SrPdF4 in I4/mcm, at 300 K | r2SCAN | median mean free path of heat carriers 38 nm | median group velocity of heat-carrying phonons 2.3 km/s | median relaxation time of heat-carrying phonons 15 ps
RbCdCl3 in Pnma, at 300 K | r²SCAN+rVV10 | median mean free path of heat carriers 11 nm | median group velocity of heat-carrying phonons 1.6 km/s | median relaxation time of heat-carrying phonons 6.5 ps
pyrochlore sodium metaantimonate, temperature: 300 K | r2SCAN | median mean free path of heat carriers 31 nm | median group velocity of heat-carrying phonons 3.7 km/s | median relaxation time of heat-carrying phonons 8.8 ps
ScAsO4 (scandium orthoarsenate) in No. 63, temperature: 600 K | r2SCAN | median mean free path of heat carriers 13 nm | median group velocity of heat-carrying phonons 3.2 km/s | median relaxation time of heat-carrying phonons 3.8 ps
FeCr2O4 in I41/amd, at 600 K | r²SCAN+U | median mean free path of heat carriers 36 nm | median group velocity of heat-carrying phonons 3.7 km/s | median relaxation time of heat-carrying phonons 7.4 ps
BiPSr2Zn in No. 11, temperature: 300 K | r²SCAN+rVV10 | median mean free path of heat carriers 29 nm | median group velocity of heat-carrying phonons 1.7 km/s | median relaxation time of heat-carrying phonons 15 ps
F6MgPdZn in No. 163, temperature: 300 K | r2SCAN | median mean free path of heat carriers 41 nm | median group velocity of heat-carrying phonons 2.7 km/s | median relaxation time of heat-carrying phonons 11 ps
alpha-Na2PtO3 in C2/c, at 600 K | r2SCAN | median mean free path of heat carriers 17 nm | median group velocity of heat-carrying phonons 2.9 km/s | median relaxation time of heat-carrying phonons 5.3 ps